| Crystal | Space group | Functional | Result |
|---|---|---|---|
| Cu4Pd15Pt | No. 123 | DFT (r2SCAN) | d_NN(Pd–Cu) 2.71 Å; shortest Pd–Pd bond length 2.71 Å; d_NN(Pd–Pt) 2.73 Å |
| Al20Cr2La | No. 227 | DFT (r2SCAN) | d_NN(Cr–Al) 2.56 Å; shortest Al–Al bond length 2.71 Å; d_NN(La–Al) 3.13 Å |
| LiV2O2F3 | Cc | r2SCAN+U | d_NN(Li–F) 1.79 Å; d_NN(V–O) 1.90 Å |
| PdTmZn | No. 62 | DFT (r2SCAN) | d_NN(Pd–Zn) 2.65 Å; d_NN(Tm–Pd) 2.84 Å |
| InRhSc4 | No. 216 | DFT (r2SCAN) | d_NN(Sc–Rh) 2.64 Å; d_NN(Sc–In) 3.00 Å |
| CoS5Ta2 | No. 63 | r2SCAN+rVV10 | d_NN(Co–S) 2.22 Å; d_NN(Ta–S) 2.43 Å |
| BaBrTeTl | No. 166 | r2SCAN+rVV10 | d_NN(Ba–Br) 3.20 Å; d_NN(Tl–Te) 3.33 Å |
| AuRhTe4 | No. 10 | r2SCAN+rVV10 | d_NN(Rh–Te) 2.66 Å; d_NN(Au–Te) 2.71 Å |
| AlMgPd5 | No. 123 | DFT (r2SCAN) | d_NN(Pd–Al) 2.49 Å; d_NN(Mg–Pd) 2.78 Å; shortest Pd–Pd bond length 2.78 Å |
| DyRhGe2 | Immm | DFT (r2SCAN) | d_NN(Rh–Ge) 2.43 Å; shortest Ge–Ge bond length 2.46 Å; d_NN(Dy–Ge) 2.95 Å; d_NN(Dy–Rh) 3.16 Å |
| Ag5Au2Zn5 | No. 12 | DFT (r2SCAN) | shortest Zn–Zn bond length 2.60 Å; d_NN(Au–Zn) 2.61 Å; d_NN(Ag–Zn) 2.68 Å |
| IrNi2V | No. 119 | DFT (r2SCAN) | shortest Ni–Ni bond length 2.56 Å; d_NN(V–Ir) 2.56 Å; d_NN(V–Ni) 2.56 Å |